Calculated properties

Compound, Space group, Case, Method, Remark, Result, experiment
MnTe, F-43m, -0.75% biaxial strain in the (111) plane, DFT-LDA, -, "density of states within about 0.2 eV of the Fermi energy 0.876 states/eV per atom; Fermi-surface average of vF 2.932 10⁵ m/s; spin polarization near the Fermi level -40.43 %; largest atomic spin magnetic moment 3.928 μ_B; magnetocrystalline anisotropy energy (positive for an easy axis) 0.051 meV per atom; MCA energy density (+ easy axis, − easy plane) 0.296 MJ/m³", "unstrained MnTe (NiAs type, P63/mmc): ordered moment = 5 μB (for Mn)"
PbCr, "P2_1, #4", -, r²SCAN, -, density of states within about 0.2 eV of the Fermi energy 0.417 states/eV per atom; largest atomic spin magnetic moment 4.001 μ_B, -
Nb2Ta2C5, "Cm, #8", "(001)-plane biaxial strain: +2.4%, cell clamped out of plane", r²SCAN, -, "density of states within about 0.2 eV of the Fermi energy 0.359 states/eV per atom; strain energy per atom 26.19 meV per atom; average in-plane normal stress (+ tensile, − compressive) 13.69 GPa", -
Nb3Ga2, P4/mbm, -, r²SCAN, -, density of states within about 0.2 eV of the Fermi energy 0.386 states/eV per atom, -
IrSi2, "Fm-3m, #225", at the lattice parameters of CoSi2, rSCAN, -, density of states within about 0.2 eV of the Fermi energy 0.222 states/eV per atom; Fermi-surface average of vF 11.55 10⁵ m/s, -
MgCr4, "I4/m, #87", at the lattice parameters of Cr4Al, HSEsol+SOC, -, density of states within about 0.2 eV of the Fermi energy 0.477 states/eV per atom, -
Ir6CrTi, "P-6m2, #187", -, TPSS, -, density of states within about 0.2 eV of the Fermi energy 0.526 states/eV per atom, -
ZrTi2Se6, C2/m, +2% biaxial strain in the (001) plane, r2SCAN+D3(BJ), -, "density of states within about 0.2 eV of the Fermi energy 0.105 states/eV per atom; strain energy per atom 3.424 meV per atom; average in-plane normal stress (+ tensile, − compressive) 1.264 GPa", -
GaAlPd2Mg6, "Pmm2, #25", -0.5% [010] uniaxial strain, LAK, -, density of states within about 0.2 eV of the Fermi energy 0.336 states/eV per atom, -
Nb2TiMo, P4/mmm, +0.5% uniaxial strain along [001], DFT-LDA, -, density of states within about 0.2 eV of the Fermi energy 1.379 states/eV per atom; Fermi-surface average of vF 3.852 10⁵ m/s, -
Pd3SeS5, "R3, #146", -, HSE06+D3(BJ), -, density of states within about 0.2 eV of the Fermi energy 0.183 states/eV per atom, -
AgO2F, C2221, -, r²SCAN, -, density of states within about 0.2 eV of the Fermi energy 0.143 states/eV per atom, -
RhIrBaO6, "P312, #149", -, GGA-PBEsol, "doubtful: the average over energy may be far from the value at the Fermi level itself, and can even change the other way", density of states within about 0.2 eV of the Fermi energy 0.685 states/eV per atom, -
Mo5V3, "Im-3m, #229", -, DFT-LDA, -, density of states within about 0.2 eV of the Fermi energy 0.522 states/eV per atom, -
Co2Ag2In3Sb3, "P3m1, #156", P = 8 GPa, GGA-PBEsol, -, density of states within about 0.2 eV of the Fermi energy 0.476 states/eV per atom, -
Zn4LaBa3, "P4/mmm, #123", -, r²SCAN, -, density of states within about 0.2 eV of the Fermi energy 0.794 states/eV per atom, -